DFT results

We ran rev-vdW-DF2 on InB₃N₄ [P6̄m2] and found that its density of states N(E) averaged over approximately EF ± 0.2 eV is 0.080 states/eV per atom. When CoPt₂NiAl₄ [I4mm] is calculated with WC, the density of states N(E) averaged over approximately EF ± 0.2 eV is 0.429 states/eV per atom, the spin polarisation near the Fermi level is 10.39 % and the maximum local spin moment is 0.489 μ_B.